According to PBEsol, RuCo3Nb2 (R-3m, #166) has an elastic Debye temperature θD of 487.9 K.